DFT results

An O atom (bonded to 4 Zn at 1.88 to 2.06 Å) in amorphous InGaZnO4 of low density (4.75 g/cm³) (defect-free, quenched sample 1) was studied in HSE06 on r2SCAN geometries (remark: such values missed their lab check; a learned potential made the glass), where its ¹⁷O C_Q equals -2.33 MHz.